First-principles data

- ZrPtSn (P6$_{3}$mc, no. 186): DFT-r2SCAN EFG tensor eigenvalue V$_{zz}$ for Pt 4.79 ×10²¹ V/m², EFG asymmetry parameter η at the Pt site 0.00
- SrIrInSn (R3m): DFT-r2SCAN EFG tensor eigenvalue V$_{zz}$ for Ir 18.3 ×10²¹ V/m², EFG asymmetry parameter η at the Ir site 0.00
- Pd$_{2}$IrS$_{2}$ (Ibam, no. 72): DFT-r2SCAN EFG tensor eigenvalue V$_{zz}$ for Ir 9.02 ×10²¹ V/m², EFG asymmetry parameter η at the Ir site 0.15, Ir quadrupolar coupling constant C$_{Q}$ (absolute value) 178 MHz, highest nuclear quadrupole resonance frequency of iridium 89.3 MHz
- ordered Ta$_{1.5}$Nb$_{0.5}$Os (Cmmm, no. 65): DFT-r2SCAN EFG tensor eigenvalue V$_{zz}$ for Os 16.5 ×10²¹ V/m², EFG asymmetry parameter η at the Os site 0.06